Calculated properties

Task: estimate the r2SCAN with spin–orbit coupling result for anticotunnite dimagnesium silicide (remark: The undoped crystal's own electrons and holes change the coefficient by 10 μV/K or more up to 10²¹ per cm³ at 300 K, up to 10²¹ at 600 K and up to 10²¹ at 900 K, and the second set's often at heavier doping and lower temperature too. Those values hang on the overlap, and on giving electrons and holes the same relaxation time. r2SCAN can close a real gap).
Answer: σ/τ at zero doping and T = 300 K 100 ×10¹⁸ per Ω m s, σ/τ at zero doping and T = 600 K 100 ×10¹⁸ per Ω m s and σ/τ at zero doping and T = 900 K 110 ×10¹⁸ per Ω m s

Q: What does r2SCAN with spin–orbit coupling give for holes in hexagonal delafossite CuYO2?
A: The 600 K Seebeck coefficient when doped to 1e+18 carriers per cubic centimeter is 866 μV/K, the 600 K Seebeck coefficient when doped to 1e+19 carriers per cubic centimeter is 668 μV/K, the 600 K Seebeck coefficient when doped to 1e+20 carriers per cubic centimeter is 469 μV/K and the 600 K Seebeck coefficient when doped to 1e+21 carriers per cubic centimeter is 270 μV/K.

Task: estimate the r2SCAN result for Na4B2O5 (C2/c).
Answer: average on-site IFC (Na) 63 N/m, average on-site IFC (B) 623 N/m and average on-site IFC (O) 321 N/m

Q: What does r2SCAN+rVV10 give for Mg2Al2Se5 (P-3m1) (at 600 K)?
A: The lattice thermal conductivity is 2.8 W/m-K, the isotopically pure κph is 2.9 W/m-K, the κph with boundary scattering for 100 nm grains is 2.3 W/m-K, the lattice thermal diffusivity is 1.6 mm²/s, the constant-volume heat capacity is 1.75 MJ/(m³ K) and the heat-capacity-weighted relative anharmonic linewidth (% of phonon frequency) is 4.6.

Q: What does HSE06 with spin–orbit coupling give for KLi2As (Pmmn)?
A: The undoped Seebeck coefficient α at 900 K (scattering rate ∝ DOS) is -725 μV/K.

Q: What does r2SCAN+U and HSE06 give for RhNiF6 (R-3, rhombohedral)?
A: The wavenumber of the most intense infrared band is 570 1/cm, the intensity of the strongest infrared line is 1245 km/mol, the total infrared intensity is 2313 km/mol and the ωLO,max is 667 1/cm.

Q: What does r2SCAN give for Ru2CaBa3O9 (P-3m1, trigonal)?
A: The per-axis rms displacement of Ba atoms from equilibrium at 298 K is 0.081 Å, the per-axis rms displacement of Ca atoms from equilibrium at 298 K is 0.065 Å, the per-axis rms displacement of Ru atoms from equilibrium at 298 K is 0.054 Å and the per-axis rms displacement of O atoms from equilibrium at 298 K is 0.089 Å.

Q: What does r2SCAN give for InPr2Ge2 (P4/mbm, tetragonal)?
A: The high-energy cut-off of the phonon spectrum is 28 meV.

Q: What does r2SCAN give for PtSnSe (Pca21)?
A: The average ion-clamped dielectric constant is 20.44.

Task: estimate the r2SCAN+U and HSE06 result for CrFeLaCaO6 (Pc, monoclinic).
Answer: high-frequency dielectric constant ε∞ 5.71, vibrational part of the static dielectric constant 36.6, n 2.39, birefringence Δn 0.097, reflectance R (hν < Eg) 0.168 and electronic dipole polarizability 16.6 Å³ per formula unit

Task: estimate the r2SCAN with spin–orbit coupling result for Ga2Ru (Fddd, orthorhombic) (remark: The undoped crystal's own electrons and holes change the coefficient by 10 μV/K or more up to 10¹⁹ per cm³ at 600 K and up to 10¹⁹ at 900 K, and the second set's often at heavier doping and lower temperature too. Those values hang on the gap, and on giving electrons and holes the same relaxation time. HSE06 gives these bands a gap of 0.59 eV).
Answer: σ/τ at zero doping and T = 300 K 0.018 ×10¹⁸ per Ω m s, σ/τ at zero doping and T = 600 K 0.60 ×10¹⁸ per Ω m s and σ/τ at zero doping and T = 900 K 2.4 ×10¹⁸ per Ω m s

Q: What does r2SCAN give for K2S2O5 (P2_1/m, monoclinic)?
A: The K rms displacement from equilibrium along a, ⟨u_a²⟩^(1/2), at 298 K is 0.147 Å, the K rms displacement from equilibrium along b, ⟨u_b²⟩^(1/2), at 298 K is 0.143 Å, the √⟨u_c²⟩ of K at 298 K is 0.163 Å, the S rms displacement from equilibrium along a, ⟨u_a²⟩^(1/2), at 298 K is 0.129 Å, the S rms displacement from equilibrium along b, ⟨u_b²⟩^(1/2), at 298 K is 0.142 Å and the √⟨u_c²⟩ of S at 298 K is 0.145 Å.

Q: What does r2SCAN with spin–orbit coupling give for Al2CS (P-4m2, tetragonal) (remark: The undoped crystal's own electrons and holes change the coefficient by 10 μV/K or more up to 10¹⁸ per cm³ at 900 K, and the second set's often at heavier doping and lower temperature too. Those values hang on the gap, and on giving electrons and holes the same relaxation time. r2SCAN usually makes a gap too narrow. HSE06 gives these bands a gap of 1.18 eV)?
A: The undoped Seebeck coefficient α at 600 K (scattering rate ∝ DOS) is -678 μV/K and the undoped Seebeck coefficient α at 900 K (scattering rate ∝ DOS) is -478 μV/K.

Task: estimate the r2SCAN result for IrRuMgO6 (P-31c, trigonal).
Answer: average on-site IFC (Mg) 201 N/m, average on-site IFC (Ru) 384 N/m, average on-site IFC (Ir) 581 N/m and average on-site IFC (O) 212 N/m

Q: What does HSE06 give for the Al 2p3/2 core level of ordered AgGa0.5Al0.5O2 (P-3m1, trigonal)?
A: The binding energy below the valence band edge is 71.96 eV.

Task: estimate the r2SCAN result for monoclinic KErW.
Answer: NN W–O separation 1.78 Å, NN Er–O separation 2.24 Å and NN K–O separation 2.77 Å

Q: What does r2SCAN with spin–orbit coupling give for holes in thorium diarsenide (ThAs2) (Pnma, orthorhombic) (remark: The undoped crystal's own electrons and holes change the coefficient by 10 μV/K or more up to 10²⁰ per cm³ at 300 K, up to 10²⁰ at 600 K and up to 10²⁰ at 900 K, and the second set's often at heavier doping and lower temperature too. Those values hang on the overlap, and on giving electrons and holes the same relaxation time. r2SCAN can close a real gap. HSE06 gives these bands no gap)?
A: The 900 K Seebeck coefficient when doped to 1e+18 carriers per cubic centimeter is 26 μV/K, the 900 K Seebeck coefficient when doped to 1e+19 carriers per cubic centimeter is 28 μV/K, the 900 K Seebeck coefficient when doped to 1e+20 carriers per cubic centimeter is 51 μV/K and the 900 K Seebeck coefficient when doped to 1e+21 carriers per cubic centimeter is 70 μV/K.

Q: What does r2SCAN give for Ca4P6N12S (I-43m, cubic)?
A: The volume per atom is 14.1 Å³/atom.

Task: estimate the r2SCAN+rVV10 result for AlInBaTe4 (P4/nbm, tetragonal) (at 300 K).
Answer: force from third-order IFCs as % of that from second-order IFCs at classical thermal displacements 20, percentage share of four-phonon interactions in the scattering of heat-conducting phonons 8 and percentage contribution of tunneling to thermal conductivity 4

Task: estimate the r2SCAN+rVV10 and r2SCAN result for In2Te2Se (Cc, monoclinic).
Answer: largest thickness-shear coupling k² 2.2 %, maximum clamped-film piezoelectric constant e31,f 0.24 C/m2 and largest energy harvesting figure of merit e31,f²/ε 0.5 GPa

Q: What does r2SCAN give for CuTa4Ge (I422, tetragonal)?
A: The relative increase in electrical resistivity with temperature at 300 K is 0.35 % per K, the volume resistivity at 77 K is 7.6 μΩ cm, the lowest 8 nm nanowire resistivity among the three axes at 300 K is 33 μΩ cm, the current-weighted electron mean free path at 300 K is 4.4 nm, the τ_Drude (300 K) is 9.3 fs and the electronic contribution to the thermal conductivity at 300 K (Wiedemann–Franz law) is 17 W/m-K.

Task: estimate the HSE06 with spin–orbit coupling result for electrons in SnCaBa2Se4 (P2/m, monoclinic).
Answer: 300 K Seebeck coefficient when doped to 1e+18 carriers per cubic centimeter -499 μV/K, 300 K Seebeck coefficient when doped to 1e+19 carriers per cubic centimeter -305 μV/K, 300 K Seebeck coefficient when doped to 1e+20 carriers per cubic centimeter -136 μV/K and 300 K Seebeck coefficient when doped to 1e+21 carriers per cubic centimeter -39 μV/K

Task: estimate the r2SCAN result for spinel tritin tetranitride.
Answer: phonon contribution to the Helmholtz free energy (T = 50 K) 71 meV/atom, phonon contribution to the Helmholtz free energy (T = 100 K) 70 meV/atom, phonon contribution to the Helmholtz free energy (T = 200 K) 62 meV/atom, phonon contribution to the Helmholtz free energy (T = 298 K) 47 meV/atom, phonon contribution to the Helmholtz free energy (T = 600 K) -34 meV/atom and phonon contribution to the Helmholtz free energy (T = 1000 K) -195 meV/atom

Task: estimate the r2SCAN+rVV10 result for CsMgSb (P4/nmm).
Answer: formation energy per atom -0.76 eV atom⁻¹